DFT results

Crystal & System & Method & Remark & ¹⁷O NMR quadrupolar coupling parameter C_Q [MHz] \\
\hline
In-Ga-Zn oxide (amorphous, 1:4:1 metal atomic ratio) & O atom (bonded to 3 Ga and 1 Zn; to 3 Ga and 2 Zn without the defect; 3.64 Å from the defect) at an O vacancy holding one H (charge -1; as H on metal; the missing O was bonded to 1 In, 2 Ga and 1 Zn; nearest metals Ga at 1.7 Å, Zn at 2.1 Å, In at 2.3 Å, Ga at 2.6 Å and Ga at 3.4 Å) & HSE06 on r2SCAN geometries & such values missed their lab check; a learned potential made the glass; metals trap two of the electrons, and in HSE06 such forms are almost never as stable as charge +1; includes a lasting rearrangement of the glass & 3.10 \\